Simulation summary

Within r2SCAN+rVV10, the reaction Hf-O + H2 → Hf-H + H-O of one molecule with one Hf-O bond in amorphous HfO2 (at one 2.17 Å bond picked as typical, with the attacked Hf bonded to 7 O, and the leaving O to 4 Hf at angles of 101°, 106° and 130° to the bond, with the molecule beside it, before it reacts) (remark: a learned potential made the glass) is found to have a Hf(attacked)–O(leaving) distance of 2.17 angstrom, a Hf···H separation of the attacked centre and the guest molecule's attacking atom of 3.09 angstrom, a distance d(H–H) between the molecule's attacking atom and the atom being transferred of 0.75 angstrom and an O···H distance (leaving atom to transferred atom) of 3.55 angstrom.
Within PBEsol ΔSCF on r2SCAN+rVV10 geometries, an O atom (bonded to C, and to 2 Mo of the surface; one of 2 alike) of intact adsorbed Mo(CO)6 on bare Mo(110) (coverage 0.89 per nm²) (remark: not checked against measurements; partly dissociated, with a bond stretched by over 18%) is found to have a core-level shift (CLS) of O 1s, after addition of the surface's pre-adsorption work function, with respect to O bound to C in the free hexacarbonylmolybdenum(0) molecule of -3.68 eV.